Simulation summary

According to r2SCAN+rVV10, Ba₃PtS₂ in Immm has a mean on site force constant (Ba) of 67 N/m, a mean on site force constant (Pt) of 43 N/m and a mean on site force constant (S) of 62 N/m.
At the r2SCAN+rVV10 level, AgF₂ in Pbcn shows a mean on site force constant (Ag) of 197 N/m and a mean on site force constant (F) of 90 N/m.
According to r2SCAN+rVV10, C3H3F3NNaO3S in Pnma has a mean on site force constant (F) of 267 N/m.
At the r2SCAN+rVV10 level, Ba3OS2 in P-3m1 shows a mean on site force constant (Ba) of 77 N/m, a mean on site force constant (O) of 36 N/m and a mean on site force constant (S) of 72 N/m.
According to r2SCAN+rVV10, SrCaMgAs2 in Cmc21 has a mean on site force constant (Sr) of 63 N/m, a mean on site force constant (Ca) of 84 N/m, a mean on site force constant (Mg) of 94 N/m and a mean on site force constant (As) of 97 N/m.
According to r2SCAN+U, Th2S3-type Ti2O3 in Pnma has a mean on site force constant (Ti) of 269 N/m and a mean on site force constant (O) of 217 N/m.
According to r2SCAN+U, Br₆Mn₁₅O₂₀ in Fm-3m has a mean on site force constant (Mn) of 303 N/m, a mean on site force constant (O) of 226 N/m and a mean on site force constant (Br) of 66 N/m.
According to r2SCAN, InNbO4 in C2/m has a mean on site force constant (In) of 282 N/m, a mean on site force constant (Nb) of 552 N/m and a mean on site force constant (O) of 226 N/m.
According to r2SCAN, O₅Si₂Sr in Cmce has a mean on site force constant (Sr) of 124 N/m, a mean on site force constant (Si) of 590 N/m and a mean on site force constant (O) of 320 N/m.
At the r2SCAN level, Al₂OSi in I-42d shows a mean on site force constant (Al) of 159 N/m, a mean on site force constant (Si) of 186 N/m and a mean on site force constant (O) of 137 N/m.
At the r2SCAN+rVV10 level, ordered AgInSe₁.₅S₀.₅ in C2 shows a mean on site force constant (Ag) of 50 N/m, a mean on site force constant (In) of 143 N/m, a mean on site force constant (Se) of 120 N/m and a mean on site force constant (S) of 131 N/m.
According to r2SCAN, B₂Cu₂O₆Sr in I-42m has a mean on site force constant (Sr) of 100 N/m, a mean on site force constant (Cu) of 255 N/m, a mean on site force constant (B) of 625 N/m and a mean on site force constant (O) of 331 N/m.